cubic In2O3, indium vacancy (V(In)), charge 0, spin 1/2, on the In site with 6 O at a mean 2.19 Å, about C2 symmetry, nucleus: In with 6 O at 2.11 to 2.22 Å, 4.83 Å from the atom with the most spin, mean of 2 alike by DD-PBE0 on HSE06 geometries (remark: the isotropic part lacks core polarization) -> isotropic ¹¹⁵In hyperfine coupling a -2.75 MHz, axial ¹¹⁵In hyperfine coupling b (A∥ = a + 2b) 0.67 MHz